Computed values

r2SCAN+rVV10 run on PdMoS₄ in Imma finished: N(E) within ~0.4 eV of E_F = 0.548 states/eV per atom
DFT-PBE run on Co4Hf4Si7 in I4/mmm finished: N(E) within ~0.4 eV of E_F = 0.465 states/eV per atom
DFT-PBEsol run on Co₈Si₃Ge in Pm, spins alternating (010) planes finished: N(E) within ~0.4 eV of E_F = 1.035 states/eV per atom, energy difference ΔE relative to the calculation started from ferromagnetic (FM) order = 4.13 meV per Co atom
DFT-PBEsol run on Ta3Nb5N8 in P3m1, +3% biaxial strain in the (0001) plane finished: N(E) within ~0.4 eV of E_F = 0.128 states/eV per atom, elastic strain energy = 44.12 meV/atom, mean in-plane normal stress in the tension-positive convention = 21.13 GPa
DFT-r2SCAN run on Fe₆Co₆PtNi in P4mm, +1% biaxial strain in the (100) plane finished: N(E) within ~0.4 eV of E_F = 0.547 states/eV per atom, spin polarization near the Fermi level = -51.47 %, maximum spin magnetic moment on a single atom = 3.130 μB
vdW-DF-cx run on Zn₂Cd₃Sn₃O₈ in P4mm, at 1 GPa finished: N(E) within ~0.4 eV of E_F = 0.200 states/eV per atom
DFT-PBE run on Au₃Bi₂PS₆ in P-3m1, on the lattice of Ag3Bi2PS6 (remark: doubtful) finished: N(E) within ~0.4 eV of E_F = 0.256 states/eV per atom
DFT-PBEsol run on Ca₃FeN₃ in P6₃/m finished: N(E) within ~0.4 eV of E_F = 0.316 states/eV per atom, maximum spin magnetic moment on a single atom = 1.701 μB
DFT-PBE run on LiCo₂ in P6₃/mmc, spins ferromagnetic finished: N(E) within ~0.4 eV of E_F = 0.914 states/eV per atom, spin polarization near the Fermi level = -61.02 %, maximum spin magnetic moment on a single atom = 1.670 μB
DFT (LDA) run on ZrMn₄Al₈ in I4/mmm finished: N(E) within ~0.4 eV of E_F = 0.724 states/eV per atom
rSCAN run on Hf₃Zr₂TiN₆ in C2/m, +3.6% uniaxial strain along [001] finished: N(E) within ~0.4 eV of E_F = 0.317 states/eV per atom
DFT-PBE run on WMoAl₁₀ in P312, +1% uniaxial strain along [1-100], other dimensions held finished: N(E) within ~0.4 eV of E_F = 0.197 states/eV per atom, elastic strain energy = 1.041 meV/atom, longitudinal stress in uniaxial tension (+) or compression (−) = 2.235 GPa